DFT results

Task: estimate the GGA-PBEsol result for S_{P} in Zn₂Si₂PAs₃ (C2, #5) (1 in 4).
Answer: calculated widest gap near the Fermi level 0.814 eV and calculated gap between filled and empty levels 0.000 eV

Q: What does HSE give for the (110) surface of Ti2CoIn (C2/m) (9.0 Å film) (remark: doubtful: it includes the strain energy of another functional's geometry)?
A: The surface energy is 1.74 J/m².

Task: estimate the MACE-MPA-0 (machine-learned potential) result for intermetallic Sc₂Co₃Pt (R-3m, #166).
Answer: bulk modulus 157 GPa

Q: What does HSE give for neutral Sn_{S} (next to 3 Pt) in Sn₄PtS₂Se₈ (P3m1, #156) (45-atom cell, from the pure elements) (remark: doubtful: it includes the strain energy of another functional's geometry)?
A: The formation energy is 0.58 eV.